First-principles data

At the transition-state theory with Eckart tunneling on r2SCAN-D4//ωB97X-D3(BJ) level, the gas-phase protolysis Ir(acac)(cod) + (CH3)2NNH2 → Ir(CH3N(CH3)NH)(cod) + Hacac (Hacac: acetylacetone (enol), acac: acetylacetonate, cod: 1,5-cyclooctadiene) (remark: the same calculation in ωB97M-V missed its lab check on rates) shows a log10 rate constant (cm3 molecule-1 s-1, 100 °C, high-P limit) of -24.5, a log10 rate constant (cm3 molecule-1 s-1, 200 °C, high-P limit) of -22.7, a log10 rate constant (cm3 molecule-1 s-1, 300 °C, high-P limit) of -21.5 and a log10 rate constant (cm3 molecule-1 s-1, 400 °C, high-P limit) of -20.6.

According to rev-vdW-DF2, the reaction Rh(C2H4)2(acac)* → Rh(C2H4)(acac)* + C2H4* on Rh(111) precovered with 5.7 NH per nm² (1.57 nm² cell, acac: acetylacetonate) (remark: this method missed its lab check on clean surfaces' barriers; the barrier may be far too high, as the path may not begin at the reactant's lowest pose; DFT didn't follow the whole path; it binds differently on the clean surface; the clean surface's value is doubtful) has a transition-state destabilization relative to the clean surface, both energies referenced to the gas (positive = less stable) of 2.19 eV.

According to ωB97X-D3(BJ), the gas-phase ligand exchange Pt(CH3)2(cod) + SiH(CH3)3 → PtH(CH3)(cod) + Si(CH3)4 (cod: 1,5-cyclooctadiene) has a singlet TS entropy with respect to the isolated reactants (step 2 of 2, 298 K, 1 bar) of -194.0 J/(mol K) and a ΔE_ZPE (separated reactants → transition state of singlet step 2 of 2) of 7.7 kJ mol⁻¹.

At the DD-PBE0 on HSE06 geometries level, a H interstitial defect (Hᵢ) in zircon-type ZrSiO₄ (charge 0, spin 1/2, about C1 symmetry, nucleus: O with 1 Si at 1.61 Å and 2 Zr at 2.16 to 2.19 Å, 2.16 Å from the atom with the most spin) (remark: this charge is never the stable one; the sign means little, as η is near 1) shows a nuclear quadrupole coupling constant of ¹⁷O of -2.81 MHz.

At the r2SCAN meta-GGA level, C substituting for Al (C_Al) in wurtzite aluminum nitride (space group P6₃mc) (μ_tot(q = -1) = 0 μB, μ_tot(q = -2) = 1 μB, q = -1 in a metastable atomic configuration) (remark: it has rearranged away from the named sites; one charge is never the lowest (negative U); from an extrapolated curve; such values missed their lab check) shows an E_rel (q = -2, from the q = -1 geometry) of 2.32 eV.

At the r2SCAN+rVV10 level, the band of the bend of CH bonded to two C and Ru (mixed with the C-C stretch of CH bonded to two C and Ru; the 3rd highest in wavenumber of 5 such; 2 modes per cell) at the reacting site before the step O-Ru(C5H5)* + H2O + H2O → O-Ru(OH)* + CpH + H2O (earlier: RuCp2 binds at O-H and loses Cp as CpH) on α-cristobalite SiO₂(101) surface with 4.9 single silanol groups per nm² (lateral cell size 1.6 nm²) (remark: such values missed their lab check in r2SCAN+rVV10) shows an intensity-weighted band centre (harmonic) of 1055 cm^-1.

According to LAK on r2SCAN geometries, an O atom (bonded to 3 Ga; 2.42 Å from the defect) at an O vacancy holding one H (charge +1; as H on metal; the missing O was bonded to 4 Ga; nearest metals Ga at 1.9 Å, Ga at 2.1 Å, Ga at 2.5 Å, Ga at 2.7 Å and Ga at 3.0 Å) in indium gallium oxide (amorphous, 1 In per 5 Ga) (remark: such values missed their lab check; a learned potential made the glass; the structure isn't a minimum in HSE06; includes a lasting rearrangement of the glass) has a ¹⁷O QCC (C_Q) of 4.75 MHz.

According to r2SCAN+rVV10//rev-vdW-DF2, Ir(MeCp)(chd) adsorbed on Ir(211) precovered with 7.7 CO per nm² (1.82 nm² cell, chd: 1,3-cyclohexadiene) (remark: the same calculation in rev-vdW-DF2 missed its lab check on clean surfaces; an adsorbate's ring lies on the surface, and has nearly left its metal; an adsorbed state may be short-lived) has an E_ads − E_ads(clean surface), positive if weaker of 3.22 eV.

At the r2SCAN meta-GGA level, an O atom (bonded to 4 Ga; 3.75 Å from the defect) at an O vacancy (charge 0; the missing O was bonded to 3 Ga; nearest metals Ga at 1.6 Å, Ga at 1.7 Å, Ga at 1.8 Å, Ga at 3.2 Å and Ga at 3.4 Å) in amorphous Ga₂O₃ (a-Ga₂O₃) (remark: such values missed their lab check; a learned potential made the glass) shows a ¹⁷O QCC (C_Q) of 2.48 MHz and an electric-field-gradient (EFG) asymmetry η of 0.79.

According to r2SCAN+rVV10, Pt/TiC(100) (single adatom, bare surface) has a shortest adatom–C bond length at the saddle point of the hop with the lowest activation energy of 2.08 Å, an elevation above the unadsorbed surface's outermost atom at the activated state of the easiest hop of 1.72 Å, a Bader charge in the transition state (TS) of the easiest hop of -0.24 e and an absolute value of the Hirshfeld-projected spin moment on the adatom, easiest-hop TS of 0.00 μ_B.

According to r2SCAN+rVV10, BCl₃ adsorbed on bare tetragonal SrTiO₃(001) with TiO₂ termination (0.83 intact molecules per nm²) (remark: the real surface's reconstruction is left out) has a length of the shortest adsorbate-to-surface Cl-Ti bond of 2.54 Å, a length of the shortest adsorbate-to-surface B-O bond of 1.39 Å and a largest Δd(B-Cl) on adsorption of 0.213 Å.

According to DD-PBE0 on HSE06 geometries, Si on Al's site next to Zn on Al's site in α-Al2O3 (space group R-3c) (charge -1, spin 1/2, about C1 symmetry, nucleus: O with 1 Si at 1.74 Å and 3 Al at 1.89 to 2.08 Å, 1.74 Å from the atom with the most spin) (remark: this charge is never the stable one; the sign means little, as η is near 1) has a nuclear quadrupole coupling constant of ¹⁷O of -3.03 MHz.

According to r2SCAN meta-GGA, an O atom (bonded to 4 In at 2.08 to 2.58 Å) in indium zinc oxide (amorphous, 5 In per 1 Zn) (defect-free, melt-quenched sample 7) (remark: such values missed their lab check; a learned potential made the glass) has a ¹⁷O QCC (C_Q) of 4.49 MHz and an electric-field-gradient (EFG) asymmetry η of 0.46.

At the HSE06 hybrid DFT level, Os on Hf's site in monoclinic HfO2 (space group P21/c) (charge 0, spin 1, about C1 symmetry, nucleus: O with 3 Hf at 2.07 to 2.13 Å, 2.71 Å from the atom with the most spin) shows a net p-electron spin within the atom's projector augmented-wave sphere of 0.033 electrons.

At the HISS level, interstitial H near the interface of amorphous SiO2 on β-Ga2O3(-201) (0.1 Å into the β-Ga2O3 from interface 2, bonded to 1 O at charge +1, bonded to 1 Ga at charge -1) (remark: one site in one model; one charge is only metastable; the H stays a proton, with its electrons on the stack's own atoms; the same calculation in HSE06 missed its lab check) shows an E(+1/0) − EV(β-Ga₂O₃) of 6.19 eV.

According to r2SCAN meta-GGA, an O atom (bonded to 2 Ga and 2 Zn; 2.57 Å from the defect) at an O vacancy with one H 2.5 Å away (charge -1; as H on metal; the missing O was bonded to 1 Ga and 2 Zn; the metals nearest to the vacant site are Ga at 1.6 Å, Zn at 1.7 Å, Zn at 2.2 Å, Ga at 2.9 Å and Ga at 3.3 Å) in amorphous Ga-Zn oxide (Ga:Zn = 1:1) (remark: such values missed their lab check; a learned potential made the glass; metals trap two of the electrons) has a ¹⁷O QCC (C_Q) of 2.02 MHz and an electric-field-gradient (EFG) asymmetry η of 0.43.

At the harmonic transition-state theory on optB88-vdW//rev-vdW-DF2 level, cleavage of NbF₅* into NbF₄* + F* on a NbSi₂(10-12) slab terminated by Si and pre-covered by 3.3 N(CH₃)₂ per nm² (simulation cell of 1.53 nm² in the surface plane) (remark: the same calculation in rev-vdW-DF2 missed its lab check on clean surfaces' barriers; the surface itself rearranges; an adsorbed state may be short-lived; the search may have missed a lower arrangement of the layer; may be too fast, as any rise to the separated fragments isn't counted) shows a log10(kf/s⁻¹) at 200 °C of 12.5, a log10(kf/s⁻¹) at 300 °C of 12.5 and a log10(kf/s⁻¹) at 400 °C of 12.5.

At the PBE0-D3(BJ)//ωB97X-D3(BJ) level, the pre-reactive complex for the protonolysis reaction MoO(NH₂)₃Cl + NH₃ → MoO(NH₂)₄ + HCl in the gas phase (singlet state) (remark: not checked against measurements) shows a relative enthalpy at 298 K (vs. separated reactants) of -32.7 kJ mol⁻¹.

At the r2SCAN+rVV10 level, a 2-atom Pd cluster on bare C54-TiSi₂(001) (minimum-energy geometry found, adsorbate–surface reaction allowed) (remark: this method missed its lab check; may include a change of the surface itself; it reacts with the surface, and a lower structure may well be missing; the thin slab distorts; the surface is metastable, as it has a lower form) shows an energy per atom to break the cluster up completely into isolated adatoms on the surface of -0.34 eV and a binding energy per atom relative to free atoms (positive = bound) of 5.24 eV.

According to PBEsol ΔSCF on r2SCAN+rVV10 geometries, a surface Zn atom (bonded to 3 O, and to O of the adsorbate; 0.8 Å below the adsorbate-free surface's top heavy atom) beside the adsorbed product of the step O-Sn(OMe)3* + H2O → O-Sn(OH)(OMe)2* + MeOH (earlier: Sn(OMe)4 monomer binds at O-H and loses OMe as MeOH) on amorphous InGaZnO4 with 6.9 OH per nm² (coverage 0.86 per nm²) (remark: its lab check passed, but had no case like this; one small patch, and a learned potential made the glass; the surface is metastable, as it has a lower form; the product may have lower forms) has a Zn 2p3/2 CLS relative to the substrate component of 0.53 eV.

At the PBEsol on HSE06 geometries level, interstitial H (charge +1; 1.4 Å into the amorphous SiO2 from the interface at the Si face (0001) of 4H-SiC; nearest its centre are H at 0.0 Å, N at 1.0 Å and O at 1.9 Å) in a stack of nitrided SiO2 on the polar faces of 4H-SiC (remark: atoms' shifts narrowly missed their lab check; one small model of the interface) shows a defect-induced initial-state Si 2p CLS of a single atom at 2.8 Å from the centre of the defect of 0.57 eV, a defect-induced O 1s core-level binding energy shift (initial-state approximation, mean of 2 atoms at 2.9 Å from the defect centre) of 0.77 eV, a defect-induced initial-state Si 2p CLS of a single atom at 3.0 Å from the centre of the defect of 0.55 eV, a defect-induced initial-state O 1s CLS of a single atom at 3.1 Å from the centre of the defect of 0.88 eV, a defect-induced initial-state O 1s CLS of a single atom at 3.2 Å from the centre of the defect of 0.51 eV and a defect-induced initial-state Si 2p CLS of a single atom at 3.3 Å from the centre of the defect of 0.43 eV.

According to r2SCAN+rVV10//rev-vdW-DF2, SiI₂(ads) on HfSi(210) (Si-term., b < c < a) (remark: the same calculation in rev-vdW-DF2 missed its lab check on binding energies) has a harmonic Gibbs free energy of adsorption at 10 Pa and 200 °C of -2.10 eV, a harmonic Gibbs free energy of adsorption at 10 Pa and 300 °C of -1.83 eV and a harmonic Gibbs free energy of adsorption at 10 Pa and 400 °C of -1.57 eV.

At the RPBE level, an ordered alloy formed by replacing 1 out of every 16 Mo atoms with Cd in molybdenum (Mo) (space group Im-3m) (neutral Mo₁₅Cd supercell, space group Pm-3m, uniaxial tension along [100], transverse stresses relaxed) (remark: not checked against measurements; earlier instabilities weren't tested) shows an ideal tensile strength (first maximum of the true stress) of 19.9 GPa, a nominal tensile strain at the stress maximum of 11.7 % and a relative change in theoretical tensile strength σth vs. the pure host of -27.2 %.

According to r2SCAN on HSE06 geometries, the Ga-Ta pair (Ga_Sn–Ta_Sn) in rutile tin dioxide (space group P4₂/mnm) (charge +1, spin 1/2, about Cs symmetry, nucleus: Ta with 6 O at 1.90 to 2.06 Å, part of the defect, 4.83 Å from the atom with the most spin) (remark: transition-metal guests' couplings missed their lab check; the isotropic part lacks core polarization; in a test radical the isotropic part was over 25% off the all-electron value) has a ¹⁸¹Ta anisotropic hyperfine parameter b (A∥ = a + 2b) of 0.07 MHz.